amorphous mixed oxide of indium, gallium and zinc in the atomic proportions 3:1:2, O atom (bonded to 1 In, 1 Ga and 1 Zn at 1.89 to 2.07 Å), defect-free, quenched sample 2 / HSE06 on r²SCAN geometries (remark: such values missed their lab check; a learned potential made the glass) / ¹⁷O quadrupole coupling C_Q (eQV_zz/h) 4.62 MHz